Computed values

compound, symmetry, method, remark, result, observed
Pb4Nb2O9, P-3m1, SevenNet-l3i5 (machine-learned potential), without LO-TO splitting, highest optical phonon frequency at Γ 800 cm⁻¹, -
PtNi2, I4/mmm, SevenNet-l3i5 (machine-learned potential), -, volume 12.7 Å³/atom, -
ordered ZnS0.5Se0.5, P-4m2, Stillinger-Weber (force field), -, volume 21.5 Å³/atom, -
Mo2SSe3, P3m1, PBE, -, computed direct band gap 0.910 eV, -
Au3Ni3Sn2, P-6m2, PBE, -, electronic DOS in a window of about ±0.2 eV centered on the Fermi energy 0.691 states/eV per atom, -
Cu2S, Pn-3m, r²SCAN, -, isotropic Poisson ratio (VRH) 0.488; v_L (polycrystal) 4.082 km/s; transverse sound velocity v_t of the polycrystalline aggregate 0.614 km/s; θ_D^el 77.48 K, Cu2S (phase not stated): Debye temperature = 145 K
Li2FeP2Se6, P312, r2SCAN+rVV10, -, largest local magnetic moment (spin contribution) 3.435 μB, -
Ba3In2O3S3, Imm2, MACE-MPA-0 (machine-learned potential), without LO-TO splitting, highest optical phonon frequency at Γ 553 cm⁻¹, -